{"compound": "Ge atom on the Ga site of a Ga dangling bond backed by three N, near the interface of Si3N4 on the polar faces of GaN", "system": "0.6 Å deep in GaN, interface 1, Ga-face (0001) GaN/Si3N4", "method": "HISS", "remark": "one site in one model; shallow levels aren't counted", "equilibrium charge state with E_F = E_VBM of GaN [e]": 2, "thermodynamically stable charge state at E_F = E_CBM in GaN [e]": 0.00}
{"compound": "O vacancy plus H close to the interface between HfO2 and the (0001) face of GaN", "system": "0.8 Å deep in a-HfO2 on Ga-face GaN (0001), interface 1", "method": "TASK", "remark": "one site in one model; shallow levels aren't counted; the passivant doesn't stay bonded at the defect; includes a wider rearrangement of the stack", "equilibrium charge state with E_F = E_VBM of GaN [e]": 3, "thermodynamically stable charge state at E_F = E_CBM in GaN [e]": 1}
{"compound": "H interstitial near the SiO2/GaN(1-100) interface", "system": "site in a-SiO2 at 3.5 Å from interface no. 2, bound to 1 O in the +1 state and to 1 Si in the -1 state", "method": "HSE06", "remark": "one site in one model; shallow levels aren't counted; its depth differs with its charge", "equilibrium charge state with E_F = E_VBM of GaN [e]": 1, "thermodynamically stable charge state at E_F = E_CBM in GaN [e]": -1}